{"formula": "second intermediate in the aqueous oxidation of the Si-H bond of SiH2(NH2)-H (a cluster model of hydrogen-rich nitride or polysilazane) by HO2⁻", "case": "3 further explicit waters, etchant at 1 mol/L, multistep oxidation; at this point: adduct", "xc": "ωB97M-V/SMD//B3LYP-D4", "Si-H Wiberg bond order (bond to the leaving group)": 0.89, "intrinsic atomic orbital charge on the central Si [e]": 0.98, "intrinsic atomic orbital charge on the leaving H [e]": -0.20, "Si-O Wiberg bond order (new bond)": 0.58}
{"formula": "intermediate in the aqueous oxidation of the Si-H bond of Si(SiH3)2F-H (a cluster model of silicon) by H2O2 with F⁻", "case": "3 further explicit waters, etchant at 1 mol/L, its parts already together, multistep oxidation; at this point: adduct", "xc": "ωB97M-V/SMD//B3LYP-D4", "Si-H Wiberg bond order (bond to the leaving group)": 0.91, "intrinsic atomic orbital charge on the central Si [e]": 0.75, "intrinsic atomic orbital charge on the leaving H [e]": -0.17, "Si-O Wiberg bond order (new bond)": 0.36}
{"formula": "second transition state in the aqueous oxidation of the Si-H bond of SiH(GeH3)2-H (a cluster model of SiGe) by ClO⁻", "case": "3 further explicit waters, etchant at 1 mol/L, multistep oxidation; at this point: H-O forms, Si-H breaks and O-Cl breaks", "xc": "ωB97M-V/SMD//B3LYP-D4", "Si-H Wiberg bond order (bond to the leaving group)": 0.61, "intrinsic atomic orbital charge on the central Si [e]": 0.60, "intrinsic atomic orbital charge on the leaving H [e]": -0.09}